DFT results

formula  space group  case  theory  remark  result
MoN  Pnma  Ta migration by the vacancy mechanism, on Mo's site, paired with a vacancy of Mo, axes b < c < a  PBEsol on r2SCAN geometries  not checked against measurements; the perfect host can distort, which makes this less sure; a lower path may be missing; activation energies built on it missed their lab check  migration energy along [100] 3.28 eV; upper limit on the migration energy for diffusion in all three dimensions 3.36 eV; E_saddle,max (solute hops) − E_min (solute–vacancy pair) 2.78 eV
cubic Mo₃Si  Pm-3n  vacancy-mediated migration of niobium, Mo-site substitutional–vacancy pair, vacancy also on the Mo site  RPBE on r2SCAN geometries  not checked against measurements; activation energies built on it missed their lab check  migration energy along [100] 3.11 eV; upper limit on the migration energy for diffusion in all three dimensions 3.22 eV; E_saddle,max (solute hops) − E_min (solute–vacancy pair) 0.69 eV
hexagonal NbN  P-6m2  vacancy-mediated migration of calcium, Nb-site substitutional–vacancy pair, vacancy also on the Nb site  PBEsol on r2SCAN geometries  not checked against measurements; a structure wasn't relaxed in its final electronic state; activation energies built on it missed their lab check  migration energy in the (001) plane 3.12 eV; upper limit on the migration energy for diffusion in all three dimensions 3.51 eV; E_saddle,max (solute hops) − E_min (solute–vacancy pair) 1.09 eV
orthorhombic RhSi  Pnma  vacancy-mediated migration of lithium, Si-site species + V_Si pair, cell setting with b < a < c  RPBE on r2SCAN geometries  not checked against measurements; activation energies built on it missed their lab check  migration energy along [010] 0.66 eV; upper limit on the migration energy for diffusion in all three dimensions 1.54 eV; E_saddle,max (solute hops) − E_min (solute–vacancy pair) 0.28 eV
cubic Mo₃Al  Pm-3n  vacancy-mediated migration of palladium, Mo-site substitutional–vacancy pair, vacancy also on the Mo site  optB86b-vdW on r2SCAN geometries  not checked against measurements; an upper bound; activation energies built on it missed their lab check  migration energy along [010] 3.30 eV; upper limit on the migration energy for diffusion in all three dimensions 3.71 eV; E_saddle,max (solute hops) − E_min (solute–vacancy pair) 2.44 eV
cubic Y2O3  Ia-3  S migration by the interstitial mechanism, path: the lowest for long-range travel, charge +2  HSE06  not checked against measurements  migration energy barrier 1.30 eV; ΔVm (> 0 if the migration barrier rises under compression) -1.0 Å3; lowest slope of migration energy vs. tensile biaxial strain in the (001) plane among hop orientations -59 meV/%; biaxial strain sensitivity of the activation energy for migration, (001) plane, tension positive, signed maximum over orientations 115 meV/%; smallest signed change in migration barrier per unit tensile strain over all orientations, uniaxial stress along [110] -106 meV/%; upper limit over orientations of the slope of hopping barrier versus tensile strain, uniaxial loading along [110] 84 meV/%
cubic ZrC  Fm-3m  vacancy-mediated migration of potassium, Zr-site substitutional–vacancy pair, vacancy also on the Zr site  r2SCAN  not checked against measurements; a lower path may be missing; activation energies built on it missed their lab check  migration barrier in all three dimensions 4.39 eV; E_saddle,max (solute hops) − E_min (solute–vacancy pair) 4.39 eV
hexagonal Hf  P6₃/mmc  vacancy-mediated migration of silver, Hf-site substitutional–vacancy pair, vacancy also on the Hf site  PBEsol on r2SCAN geometries  not checked against measurements  migration energy in the (001) plane 0.84 eV; upper limit on the migration energy for diffusion in all three dimensions 0.98 eV; E_saddle,max (solute hops) − E_min (solute–vacancy pair) 0.80 eV; Eb(solute–vacancy), with Eb > 0 for attraction 0.07 eV
orthorhombic ZrSi₂  Cmcm  indium interstitial migration, lattice parameters ordered b > a > c  RPBE on r2SCAN geometries  not checked against measurements  migration energy in the (010) plane 1.65 eV; migration barrier in all three dimensions 2.10 eV; solution energy at the highest saddle point, relative to bulk In 5.55 eV
diffusion of the pair of substitutional P and a vacancy on Si sites along the (011) twin boundary in C54 TiSi2  -  with a the shortest axis and c the longest  r2SCAN  not checked against measurements  migration barrier along [100] 0.99 eV; migration barrier along [01-1] 1.09 eV; minimum migration barrier over directions, relative to the bulk value 0.38 eV; migration barrier in the easiest direction minus the bulk's, plus the segregation energy -0.06 eV
hexagonal TaN  P-6m2  vacancy-mediated migration of beryllium, N-site substitutional–vacancy pair, vacancy also on the N site  RPBE on r2SCAN geometries  not checked against measurements; activation energies built on it missed their lab check  migration energy in the (001) plane 3.41 eV; upper limit on the migration energy for diffusion in all three dimensions 5.44 eV; E_saddle,max (solute hops) − E_min (solute–vacancy pair) 0.82 eV
diffusion of the pair of substitutional O and a vacancy on N sites along the Σ13 (510)[001] symmetric tilt grain boundary in rock-salt TiN  -  -  r2SCAN  not checked against measurements  migration barrier along [001] 2.19 eV; migration barrier along [1-50] 3.23 eV; minimum migration barrier over directions, relative to the bulk value -1.21 eV; migration barrier in the easiest direction minus the bulk's, plus the segregation energy -1.72 eV
wurtzite BeO  -  vacancy-mediated nitrogen diffusion on the oxygen sublattice, path: the lowest for long-range travel within one plane, charge -1  r2SCAN  not checked against measurements  migration energy barrier 4.93 eV
cubic HfC  Fm-3m  ruthenium interstitial migration  RPBE on r2SCAN geometries  not checked against measurements  migration barrier in all three dimensions 0.81 eV; solution energy at the highest saddle point, relative to bulk Ru 9.15 eV
hexagonal Re  P6₃/mmc  vacancy-mediated migration of bismuth, Re-site substitutional–vacancy pair, vacancy also on the Re site  PBEsol on r2SCAN geometries  not checked against measurements  migration barrier in all three dimensions 2.14 eV; E_saddle,max (solute hops) − E_min (solute–vacancy pair) 0.78 eV; Eb(solute–vacancy), with Eb > 0 for attraction 0.88 eV
orthorhombic TiSi  Pnma  cadmium interstitial migration, a > c > b  optB86b-vdW on r2SCAN geometries  not checked against measurements  migration barrier in all three dimensions 2.20 eV; solution energy at the highest saddle point, relative to bulk Cd 7.79 eV; ΔE (true interstitial − most stable form, on a host atom's site) 0.98 eV; interstitial migration energy Em along a path that never takes a substitutional site 1.28 eV
trigonal V₂N  P-31m  vacancy-mediated migration of titanium, V-site substitutional–vacancy pair, vacancy also on the V site  PBEsol on r2SCAN geometries  not checked against measurements; a lower path may be missing; activation energies built on it missed their lab check  migration energy in the (001) plane 2.66 eV; upper limit on the migration energy for diffusion in all three dimensions 2.66 eV; E_saddle,max (solute hops) − E_min (solute–vacancy pair) 2.45 eV
diffusion of the interstitial O along the Σ7 (321)[-111] symmetric tilt grain boundary in CsCl-type RuAl  -  -  RPBE  not checked against measurements  migration barrier along [-111] 0.91 eV; migration barrier along [1-45] 1.50 eV; minimum migration barrier over directions, relative to the bulk value -0.35 eV; migration barrier in the easiest direction minus the bulk's, plus the segregation energy -1.39 eV
cubic MgO  Fm-3m  vacancy-mediated scandium diffusion on the magnesium sublattice, path: the lowest for long-range travel, charge -1  r2SCAN  not checked against measurements  migration energy barrier 2.99 eV; ΔVm (> 0 if the migration barrier rises under compression) 3.9 Å3; lowest slope of migration energy vs. tensile biaxial strain in the (001) plane among hop orientations -159 meV/%; biaxial strain sensitivity of the activation energy for migration, (001) plane, tension positive, signed maximum over orientations -5 meV/%; smallest signed change in migration barrier per unit tensile strain over all orientations, uniaxial stress along [110] -201 meV/%; upper limit over orientations of the slope of hopping barrier versus tensile strain, uniaxial loading along [110] 49 meV/%
orthorhombic NiSi  Pnma  beryllium interstitial migration, c > a > b  optB86b-vdW on r2SCAN geometries  not checked against measurements  migration energy along [010] 1.59 eV; migration energy in the (100) plane 1.78 eV; migration barrier in all three dimensions 1.78 eV; solution energy at the highest saddle point, relative to bulk Be 2.62 eV
HfB2  P6/mmm  V migration by the interstitial mechanism  PBEsol on r2SCAN geometries  not checked against measurements  migration energy in the (001) plane 1.05 eV; migration barrier in all three dimensions 1.16 eV; ΔE (true interstitial − most stable form, on a host atom's site) 0.39 eV; interstitial migration energy Em along a path that never takes a substitutional site 0.66 eV
trigonal Ta₂C  P-3m1  titanium interstitial migration  RPBE on r2SCAN geometries  not checked against measurements; a lower, disordered structure isn't counted  migration energy in the (001) plane 2.25 eV; upper limit on the migration energy for diffusion in all three dimensions 3.13 eV; solution energy at the highest saddle point, relative to bulk Ti 9.00 eV
diffusion of the pair of substitutional Ni and a vacancy on Cu sites along the (211) twin boundary in θ-CuAl2  -  -  r2SCAN  not checked against measurements; a path might leave an antisite behind; may depend on the cell's width; a lower path may exist  migration barrier along [01-1] 1.95 eV; in-plane diffusion barrier normal to [01-1] 1.95 eV; minimum migration barrier over directions, relative to the bulk value 0.43 eV; migration barrier in the easiest direction minus the bulk's, plus the segregation energy -0.07 eV
hexagonal Zr  P6₃/mmc  vacancy-mediated migration of manganese, Zr-site substitutional–vacancy pair, vacancy also on the Zr site  optB86b-vdW on r2SCAN geometries  not checked against measurements  migration energy in the (001) plane 0.87 eV; upper limit on the migration energy for diffusion in all three dimensions 0.91 eV; E_saddle,max (solute hops) − E_min (solute–vacancy pair) 0.87 eV; Eb(solute–vacancy), with Eb > 0 for attraction -0.01 eV